Calculated properties

Formula, Symmetry, System, Theory, Remark, Result
Mo3Rh, Pm-3n, "(100) surface, another cut", DFT-r2SCAN, -, WF 4.44 eV
orthorhombic ZnCd2Se2S, Cmc21, silver in an interstitial position, r2SCAN+rVV10, may include the filling of a band, binding energy (BE) of one additional Ag atom -2.12 eV
tetragonal BiBa4AsO(110), I4mm, -, r2SCAN+rVV10, -, surface formation energy 0.56 J m-2
pectolite (NaCa2Si3O9H), -, -, DFT-r2SCAN, -, shear modulus of elasticity 50 GPa; modulus of elasticity 127 GPa
Sr4LaO(BO3)3, Cm, -, "r2SCAN, for its lowest face", -, specific surface energy 0.66 J m-2
Fe4Al3Si, P4/mmm, no spin, DFT-r2SCAN, -, E_form -0.16 eV per atom
Li2C2O4, P21/c, (11-2) surface, DFT-r2SCAN, perhaps lowered by a distortion, surface formation energy 0.77 J m-2
tetragonal InCu2BS4, I-4, -, "r2SCAN, without spin-orbit coupling, over all directions", -, electron band mass 0.24 mₑ
monoclinic GaBiO4, P2/c, -, DFT-r2SCAN, -, cell volume per atom 11.5 Å3/atom
baddeleyite-type HfO2, -, -, DFT-HSE06, -, "p-type Fermi surface complexity factor calculated with the HSE06 hybrid functional 1.7; minimum effective mass of holes over all directions at the HSE06 level 1.56 mₑ; HSE06 hole effective mass along the heaviest direction 14.21 mₑ; minimum vertical separation between the two highest valence bands near the VBM (HSE06) 0.17 eV; assured hole Fermi surface complexity factor (HSE06) 1.5; assured m*_DOS,h (HSE06) 2.81 mₑ"
La2S3, Pnma, (100) surface, RPBE, -, N adsorption energy (RPBE) 1.96 eV
monoclinic PdAg3F6, P21/c, -, DFT-HSE06, -, theoretical energy gap 1.76 eV
tetragonal ordered W0.5Mo0.5Si2(110), P4/mmm, -, RPBE, "on (110), next to Si and W", dissociative chemisorption energy of N2 with fragments on neighbouring sites at the RPBE level -0.37 eV
monoclinic Ba24Cr7O48Se, Cm, -, DFT-HSE06, -, theoretical energy gap 1.87 eV
cubic AlAu6Mg8, Pm-3m, -, DFT-r2SCAN, -, net magnetic moment μ 0.00 μ_B/atom
orthorhombic CuNdBaTe3, Cmcm, -, DFT-r2SCAN, -, cell volume per atom 32.9 Å3/atom